When a threefold-coordinated Si with two O and one Si neighbours and an unpaired dangling bond, near the SiO₂/Si(111) interface (1.4 Å into the amorphous SiO2 from interface 1, total charge 0, reaction: Si• + NH3 → Si-NH2 + H) is calculated with LC-ωPBE (remark: one path at one site in one model; the released atom ends up bonded, not free; an end point may not be fully relaxed; not checked against measurements), the IS energy referenced to the separated reactants, neutral dangling bond and gas-phase NH₃ is 0.24 eV.

When a dangling bond on a Si atom back-bonded to three Si, near the interface between SiO₂ and Si-strained Si₀.₇₅Ge₀.₂₅(001) (0.8 Å into the Si0.75Ge0.25 from interface 2, total charge 0, reaction: Si• + NH3 → Si-NH2 + H) is calculated with LC-ωPBE (remark: one path at one site in one model; the bonds that change differ from those named; the released atom ends up bonded, not free; not checked against measurements), the IS energy referenced to the separated reactants, neutral dangling bond and gas-phase NH₃ is -0.01 eV and the E_TS − E(DB⁰) − E(NH₃, gas) is 1.64 eV.